Calculated properties

HSE06+BSE predicts that rock-salt strontium oxide (Fm$\bar{3}$m) (+0.8% biaxial strain parallel to (001)) has an index of refraction at 589 nm (excitons included) of 2.080. As measured, unstrained SrO (Fm-3m) has a refractive index of 1.802 (long-wavelength limit, n infinity).

HSE06+BSE predicts that Y$_2$Si$_2$O$_7$ (yttrium pyrosilicate) (C2/m) (using the Sc$_2$Si$_2$O$_7$ cell parameters) has an index of refraction at 589 nm (excitons included) of 1.863. In experiments on unstrained Y2Si2O7 (phase not stated), the refractive index is 1.744 (at 589 nm, greatest principal value).

HSE06+BSE gives h-MgO (P63/mmc) an index of refraction at 589 nm (excitons included) of 1.795. In experiments on MgO (Fm-3m), the refractive index is 1.66 (polycrystal, at 4300 nm, hot-pressed).

HSE06+BSE predicts that ilmenite magnesium metastannate has an index of refraction at 589 nm (excitons included) of 1.998.

HSE06+BSE predicts that YAlO$_3$ (yttrium orthoaluminate) (Pnma) ((001) biaxial strain, ε$_∥$ = -2.4%, ε$_⊥$ = 0) has an index of refraction at 589 nm (excitons included) of 2.035. Measurements on unstrained YAlO3 (orthorhombic, Pnma) find a refractive index of 1.938 (single crystal, at 589 nm, birefringent).

HSE06+BSE predicts that BaAl$_2$O$_4$ (barium aluminate) (C2) (-1.2% axial strain in the [001] direction) has an index of refraction at 589 nm (excitons included) of 1.795. In experiments on unstrained BaAl2O4 (P63), the refractive index is 1.683 (at 589 nm).

HSE06+BSE gives Cs$_2$KAlH$_6$ (Fm$\bar{3}$m) an index of refraction at 589 nm (excitons included) of 2.091.

HSE06+BSE gives orthorhombic lanthanum gallate (Pnma) (+2.4% shear deformation between [100] and [010]) an index of refraction at 589 nm (excitons included) of 2.167.

HSE06+BSE gives Ca$_2$GeSiN$_4$ (I$\bar{4}$) an index of refraction at 589 nm (excitons included) of 2.351.

HSE06+BSE gives SrHOBr (P63mc) an index of refraction at 589 nm (excitons included) of 1.896.

G0W0+BSE predicts that Mg$_2$ZnO$_3$ (Cc) has an index of refraction at 589 nm (excitons included) of 1.784.

HSE06+BSE gives Y$_4$SeO$_3$F$_4$ (I4mm) an index of refraction at 589 nm (excitons included) of 2.179.

HSE06+BSE predicts that TlMgBiBr6 (P312) has an index of refraction at 589 nm (excitons included) of 2.410.

HSE06+BSE gives BeTe (P-3m1) an index of refraction at 589 nm (excitons included) of 2.881. Measurements on BeTe (F-43m) find a refractive index of 2.65 (at 589 nm).

HSE06+BSE predicts that chalcopyrite magnesium silicon nitride (+3% axial strain in the [110] direction) has an index of refraction at 589 nm (excitons included) of 2.146.

HSE06+BSE gives SrCaI4 (P2/m) (+1% biaxial strain in the (100) plane) an index of refraction at 589 nm (excitons included) of 2.116.

HSE06+BSE gives Li$_2$AlBS$_4$ (I$\bar{4}$) an index of refraction at 589 nm (excitons included) of 2.354.

HSE06+BSE predicts that FrKBr$_2$ (R$\bar{3}$m) has an index of refraction at 589 nm (excitons included) of 1.826.

HSE06+BSE gives ScGaAl$_2$N$_4$ (Pm) (external pressure of 16 GPa) an index of refraction at 589 nm (excitons included) of 2.366.

HSE06+BSE gives Mg$_2$BN$_2$Br (C2/c) (external pressure of 4 GPa) an index of refraction at 589 nm (excitons included) of 2.098.

HSE06+BSE gives ScAl3N4 (Amm2) (-0.8% uniaxial strain along [010]) an index of refraction at 589 nm (excitons included) of 2.393.

HSE06+BSE predicts that Sc$_2$ZnGeO$_6$ (R$\bar{3}$) has an index of refraction at 589 nm (excitons included) of 2.135.

HSE06+BSE gives GaAl2BN4 (I-4) an index of refraction at 589 nm (excitons included) of 2.284.

G0W0+BSE gives Zn$_2$As$_2$O$_7$ (zinc pyroarsenate) (C2/m) (using the Mn$_2$As$_2$O$_7$ cell parameters) an index of refraction at 589 nm (excitons included) of 1.869.